First-principles data

Task: estimate the r²SCAN result for trigonal Li2PaF6 (P-31m).
Answer: calculated direct band gap 1.79 eV and calculated Eg (with SOC) 1.46 eV

Q: What does r²SCAN give for Rh5ZnGa6 (Immm)?
A: The number of 4d electrons per rhodium atom in filled states is 8.4, the normalized first moment of the occupied Rh 4d projected density of states about EF is -3.00 eV, the number of 3d electrons per zinc atom in filled states is 9.9, the normalized first moment of the occupied Zn 3d projected density of states about EF is -7.95 eV, the number of 4s electrons per gallium atom in filled states is 1.0 and the normalized first moment of the occupied Ga 4s projected density of states about EF is -7.93 eV.

Q: What does r2SCAN+rVV10 shifted to the HSE06 gap give for NaBaAs (P-62m)?
A: The calculated absorption threshold measured from the band-gap energy is 0.23 eV, the absorption threshold for vertical transitions at α = 10 μm⁻¹ is 2.20 eV, the α_dir(589 nm) is 7.9 per μm and the ideal solar cell efficiency η (thickness L = 0.5 μm, direct absorption) is 26.6 %.

Task: estimate the r²SCAN result for trigonal Rh2Ir2Pt (P-3m1).
Answer: ΔEf 0.01 eV per atom

Task: estimate the r2SCAN+rVV10 result for K2Na3TlBr6 (C2/m).
Answer: electron density-of-states effective mass 1.9 m_0, electron effective density of states (Nc) at 300 K 6.6e+19 per cm³, splitting between the lowest and second-lowest conduction bands 0.76 eV, effective mass (holes) 1.5 m_0, effective hole mass for density of states calculations 2.4 m_0 and effective density of states for holes at T = 300 K 9.2e+19 per cm³

Task: estimate the r²SCAN result for orthorhombic Sr3Cu2O5 (Immm).
Answer: linear pressure coefficient of Eg 1.7 meV/GPa, calculated band-gap deformation potential dE_g/d ln V -0.19 eV, calculated aV (lowest direct gap) -0.31 eV, d ln μ/d ln V of the magnetic moment μ 0.17 and bulk modulus −V(∂P/∂V) 110 GPa

Q: What does r²SCAN give for monoclinic Co3(C4O4)2(OH)2 (C2/m)?
A: The energy above the ground-state hull is 296 meV atom⁻¹, the E_coh per atom is 5.45 eV per atom and the crystallographic density Dx is 2.21 g/cc.

Q: What does r²SCAN give for triclinic LiAlMo2O8 (P-1)?
A: The average Bader charge of Li is 0.92 e, the average Bader charge of Al is 2.61 e, the average Bader charge of Mo is 2.78 e and the average Bader charge of O is -1.14 e.

Q: What does r²SCAN give for orthorhombic Cr2Pd6Pt (Fmmm)?
A: The modulus of the Cr atomic spin moment with SO coupling is 3.18 μB.

Q: What does r²SCAN give for tetragonal LaZn12 (I4/mmm)?
A: The V/N is 15.7 A^3/atom.

Q: What does r²SCAN give for orthorhombic Sr2NbWN5 (Cmc2_1)?
A: The electron density-of-states effective mass is 3.2 m_0, the electron effective density of states (Nc) at 300 K is 1.4e+20 per cm³, the splitting between the lowest and second-lowest conduction bands is 0.05 eV, the effective mass (holes) is 2.0 m_0, the effective hole mass for density of states calculations is 2.9 m_0 and the effective density of states for holes at T = 300 K is 1.2e+20 per cm³.

Q: What does HSE06 give for Na3UF8 (I4/mmm)?
A: The maximum absolute local magnetic moment on U (atomic-sphere integration) is 0.87 μB.